DFT results

monoclinic Ge5Se5S (Cm) by r²SCAN (remark: doubtful: it includes the strain energy of another functional's geometry) → energy of mixing from Ge5Se6 and Ge5S6 in the C2/m structure -0.999 meV/atom